Cmc21 Ag2GeS3(010) on Fd-3m C(111) / r2SCAN+rVV10 with HSE06 band edges / valence band offset E_v(Ag₂GeS₃) − E_v(C): 0.89 eV / conduction band offset E_c(Ag₂GeS₃) − E_c(C): -2.80 eV
interface between palladium(001) and barium sulfate (001) (baryte type) / r2SCAN+rVV10 with HSE06 band edges / electron barrier height: 4.50 eV